Calculated properties

La₂₂OTe₄₆ThY (space group #1)
functional: DFT (r2SCAN)
volume: 32.6 Å³ per atom

AlCaCu(101) slab (space group #74)
functional: DFT (r2SCAN)
surface energy: 0.92 J/m²

CuMg₆Ni₁₁O₁₈(010) slab (space group #2)
functional: r²SCAN+U
surface energy: 1.36 J/m²

NaV3N4 (space group P-3m1), (01-12) surface
functional: DFT (r2SCAN)
work function: 4.06 eV

Al₂CS(210) slab (space group #33)
functional: DFT (r2SCAN)
ionization potential: 4.57 eV

AlGeIr₂MgRh(001) slab (space group #62)
functional: DFT (r2SCAN)
adsorption energy of whole H2O in r2SCAN: -0.77 eV

Ta (space group #229)
functional: DFT (r2SCAN)
density: 16.65 g/cm³
cohesive energy: 7.96 eV/atom
states at Fermi level: 1.226 per eV per atom
measured: density = 16.65 g/cm³ (bcc), cohesive energy = 185 kcal/mol (heat of atomization)

NiO₆Re₂ (space group #136)
functional: DFT (r2SCAN)
bulk modulus: 260 GPa

CaIn₂O₄ (space group #227)
functional: hybrid DFT (HSE06)
net moment: 0.00 μB per atom

B₂₃BeMg₈Rh₄ (space group #6)
functional: DFT (r2SCAN)
volume: 9.4 Å³ per atom

CaBi2Te4 (space group R-3m)
functional: r²SCAN+rVV10
computed least direct gap: 1.04 eV

ZrCo4Sn (space group F-43m)
functional: DFT (r2SCAN)
density: 8.86 g/cm³
energy above competing phases: 103 meV/atom
cohesive energy: 4.80 eV/atom
states at Fermi level: 1.08 per eV per atom